Calculated properties

formula, system, method, remark, result
silicon-I, "substitutional tin dopant paired with a native silicon interstitial (Sn_Si–Si_i), charge +1, spin 1/2, about Cs symmetry, nucleus: Si with 3 Si at 2.33 to 2.34 Å and 1 Sn at 2.53 Å, 4.7 Å from the atom with the most spin", r2SCAN on HSE06 geometries, this charge is never the stable one, local spin population from Voronoi analysis 0.019 electrons
"In,Ta-codoped polar orthorhombic HfO2 (Pca2₁) with 6.25% In and 6.25% Ta on the cation sites", "σ = 0, single SQS configuration, Hf28In2Ta2O64", r2SCAN+rVV10, -, effective coordination of O atoms 3.4; mean bond length of oxygen atoms 2.125 Å
Si dangling bond back-bonded to three Si atoms near the interface of a Si(001)/SiO2/HfO2 stack, "0.4 Å into the Si from interface 1, the upper (001) face of Si against SiO2, total charge +1, reaction: Si-H + H on an anion → bare Si + H2", HISS, one path at one site in one model; the reactants have a lower arrangement; the same calculation in HSE06 missed its lab check, forward activation energy 1.32 eV
a-SiO2 slab with 4.1 surface OH per nm², "reaction Ru(tmm)(CO)3 → Ru(tmm)(CO)2* + CO (Ru(tmm)(CO)3 = tricarbonyl(trimethylenemethane)ruthenium) at a full inhibitor layer of butylphosphonic acid (bound by BuPO3H2 + OH* → PC4H10O3* + H2O; 3.4 per nm²), 1.45 nm² supercell, gas pressure 10 Pa", transition-state theory on HSE06-D3(BJ)//r2SCAN+rVV10, "not checked against measurements; from a constrained structure, not a true saddle; one patch of a glass that a learned potential made; the final products' energy is unknown; the slab has a lower form; with estimated vibrations", "log10 of the net rate per site in s⁻¹ at 150 °C, for this reaction in the absence of competing ones -39.3; log10 of the net rate per site in s⁻¹ at 250 °C, for this reaction in the absence of competing ones -32.2; log10 of the net rate per site in s⁻¹ at 350 °C, for this reaction in the absence of competing ones -27.3"
"In-Ga-Zn oxide (amorphous, 4:2:3 metal atomic ratio)", "In atom (neighbours O at 2.08, 2.12, 2.13, 2.24 and 2.25 Å; nearest metal Ga at 3.19 Å; 2.34 Å from the defect) at an O vacancy (charge +2; the missing O was bonded to 2 In and 1 Ga; nearest metals In at 2.3 Å, In at 2.3 Å, Ga at 2.4 Å, Zn at 2.6 Å and Zn at 3.4 Å)", r2SCAN, "such values missed their lab check, which had only other elements; a learned potential made the glass", C_Q(¹¹⁵In) -225 MHz; EFG tensor asymmetry 0.79
gas-phase reaction FeF → Fe + F, -, CCSD(T)//PBE0-D3(BJ), a ground state's spin is unsure, bond dissociation enthalpy at 298 K 448.7 kJ/mol
the reaction Si3H8* → SiH3SiH2* + SiH3* on Si-terminated C54-TiSi2(111) precovered with 10.3 Cl per nm², 1.36 nm² cell, r2SCAN+rVV10//rev-vdW-DF2, "the same calculation in rev-vdW-DF2 missed its lab check on clean surfaces' barriers; the surface itself rearranges; the layer rearranges into a lower form than its reference; an adsorbed state may be short-lived; it may split as it lands; the layer has a lower arrangement that the search missed; the saddle has no imaginary mode on a rigid slab; counts from the reactant's rearranged layer; the top may be too high, as its layer is in a higher form than the reactant's; may include a further rebuilding of the surface", activation energy from the adsorbed reactant 2.65 eV
(CH3)3CNH2 on Si-terminated hexagonal MoSi2(10-11), -, rev-vdW-DF2, this method missed its lab check on binding energies, "harmonic ΔG_ads at 200 °C, 10 Pa 0.13 eV; harmonic ΔG_ads at 300 °C, 10 Pa 0.40 eV; harmonic ΔG_ads at 400 °C, 10 Pa 0.67 eV"